{"formula": "MgRu6Ga5", "sg": "#71", "xc": "r2SCAN", "logarithmic volume derivative of the magnetic moment": 4.70, "incompressibility K [GPa]": 196}
{"formula": "Nb6FeIr", "sg": "#200", "xc": "r2SCAN", "logarithmic volume derivative of the magnetic moment": 1.41, "incompressibility K [GPa]": 203}
{"formula": "YSc5Ga3", "sg": "P63/mcm", "xc": "r2SCAN", "logarithmic volume derivative of the magnetic moment": 0.30, "incompressibility K [GPa]": 71.4}
{"formula": "V4Fe5Zn", "sg": "P4/mmm", "xc": "r2SCAN", "logarithmic volume derivative of the magnetic moment": 2.23, "incompressibility K [GPa]": 121}
{"formula": "ZrCo4Si2", "sg": "#136", "xc": "r2SCAN", "logarithmic volume derivative of the magnetic moment": 1.93, "incompressibility K [GPa]": 177}
{"formula": "FeCoIrGa", "sg": "#216", "xc": "r2SCAN", "logarithmic volume derivative of the magnetic moment": 0.28, "incompressibility K [GPa]": 220}
{"formula": "V6Ga2C", "sg": "#139", "xc": "r2SCAN", "logarithmic volume derivative of the magnetic moment": 5.90, "incompressibility K [GPa]": 183}
{"formula": "Pd2CrSe4", "sg": "#91", "xc": "r2SCAN", "logarithmic volume derivative of the magnetic moment": 0.74, "incompressibility K [GPa]": 88.9}
{"formula": "LaZrGe", "sg": "#139", "xc": "r2SCAN", "logarithmic volume derivative of the magnetic moment": 2.90, "incompressibility K [GPa]": 63.4}
{"formula": "Ti2CoIr9", "sg": "P4/mmm", "xc": "r2SCAN", "logarithmic volume derivative of the magnetic moment": 0.91, "incompressibility K [GPa]": 319}
{"formula": "MnRhAsO6", "sg": "#163", "xc": "r²SCAN+U", "logarithmic volume derivative of the magnetic moment": 1.98, "incompressibility K [GPa]": 85.9}
{"formula": "Mn3PdS6", "sg": "R-3", "xc": "r2SCAN", "logarithmic volume derivative of the magnetic moment": 0.86, "incompressibility K [GPa]": 57.5}
{"formula": "Fe2NiPt", "sg": "P4/mmm", "xc": "r2SCAN", "logarithmic volume derivative of the magnetic moment": 0.53, "incompressibility K [GPa]": 201}
{"formula": "NiPt6Sn", "sg": "#123", "xc": "r2SCAN", "logarithmic volume derivative of the magnetic moment": 1.06, "incompressibility K [GPa]": 225}
{"formula": "Cr2FeB2", "sg": "P4/mbm", "xc": "r2SCAN", "logarithmic volume derivative of the magnetic moment": 1.47, "incompressibility K [GPa]": 281}
{"formula": "ZrCoIrAl", "sg": "#216", "xc": "r2SCAN", "logarithmic volume derivative of the magnetic moment": 1.09, "incompressibility K [GPa]": 187}